| formula | case | theory | maximum attractive force on the departing Ru atom [eV/Å] | outward z-displacement of Ru at max. force [Å] | zenith angle of the direction of travel as the ejected Ru clears the surface [deg] | kinetic energy of Ru parallel to the surface at the moment of escape [eV] | total kinetic energy of the slab atoms at the moment the Ru comes clear [eV] | max. displacement in the slab as the Ru gets clear [Å] |
|---|---|---|---|---|---|---|---|---|
| Ru(0001), with a quarter layer of O in hcp hollows (2×2) | recoil ejection of Ru from the surface, kick along the outward normal to Ru, 10 Ru-Ru and 1 Ru-O bonds to the surface, 1.14 Å below the highest atom, 1.01 nm² cell at 0 K, one trajectory at 9.66 eV recoil | r2SCAN molecular dynamics | 4.01 | 0.49 | 14 | 0.04 | 0.51 | 0.23 |